| crystal | space group | measured | theory | result |
|---|---|---|---|---|
| trigonal BaHfWO6 | #149 | - | PBE0 | computed minimum direct energy gap 5.68 eV; crystallographic density Dx 6.95 g/cc; energy relative to the most stable decomposition products 78 meV/atom |
| KPdS2 | P2/m | - | HSE06 | computed minimum direct energy gap 2.51 eV |
| cubic Tl3TaSe4 (thallium tantalum selenide) | #217 | - | HSE06 | computed minimum direct energy gap 2.91 eV |
| triclinic KSnS3 | #2 | - | HSE06 | computed minimum direct energy gap 2.49 eV |
| wurtzite silver monoiodide | - | band gap = 2.8 eV (wurtzite, 300 K), density = 5.67 g/cm³ (β, wurtzite) | HSEsol | computed minimum direct energy gap 2.38 eV; crystallographic density Dx 5.70 g/cc |
| Rb2PdH2 | I4/mmm | - | HSE06 | computed minimum direct energy gap 2.01 eV; crystallographic density Dx 3.81 g/cc; energy relative to the most stable decomposition products -5 meV/atom |
| NiMoO4(OH) | P-1 | - | r2SCAN+U | computed minimum direct energy gap 0.74 eV |
| monoclinic RbSbAs | #12 | - | HSE06 | computed minimum direct energy gap 1.08 eV |